Computed values

In3NPAs (Imm2) | PBEsol | d_max from As to its first coordination shell: 2.583 Å
Ca3Zn4As4 (Immm), at 5 GPa | PBEsol | d_max from As to its first coordination shell: 2.946 Å | relative volume change: -6.568 %
Mg3PAs (Pmm2), (010)-plane biaxial strain: -3% | PBEsol | d_max from As to its first coordination shell: 2.686 Å | strain perpendicular to the (010) plane: 1.697 %
AsSI (Pnma), (001)-plane biaxial strain: -1% | r²SCAN+D3(BJ) | d_max from As to its first coordination shell: 2.543 Å | strain perpendicular to the (001) plane: 0.736 %
Ta2AsP (Imm2), +1.5% uniaxial strain along [100] | PBE | d_max from As to its first coordination shell: 2.623 Å | mean ε_trans: -0.464 %
In4Ga2P3As3 (Cm), (001)-plane biaxial strain: -1.5% | LDA | d_max from As to its first coordination shell: 2.596 Å | strain perpendicular to the (001) plane: 1.045 %
In4PAs3 (Pmm2) | PBEsol | d_max from As to its first coordination shell: 2.642 Å
In2GaAs2Sb (Cm), (100)-plane biaxial strain: +1.6% | r2SCAN | d_max from As to its first coordination shell: 2.679 Å | strain perpendicular to the (100) plane: -0.922 %
In6AlPAs6 (Cm), (010)-plane biaxial strain: +1% | r2SCAN | d_max from As to its first coordination shell: 2.670 Å | strain perpendicular to the (010) plane: -0.649 %
InAlPAs (Pmm2), +0.5% uniaxial strain along [001] | PBEsol | d_max from As to its first coordination shell: 2.602 Å | mean ε_trans: -0.170 %
γ-Li3AsO4, (001)-plane biaxial strain: +0.75% | PBE | d_max from As to its first coordination shell: 1.730 Å | strain perpendicular to the (001) plane: -0.575 %
K5SnAs3 (P21/c), (001)-plane biaxial strain: -0.5% | PBEsol | d_max from As to its first coordination shell: 2.719 Å